Calculated properties

[DFT-r2SCAN] Cr₂CoIr₉ (P4/mmm): chromium site moment = 2.36 Bohr magnetons, cobalt site moment = -1.95 Bohr magnetons
[DFT-r2SCAN] CrSi₄P₄ (P1): chromium site moment = 2.13 Bohr magnetons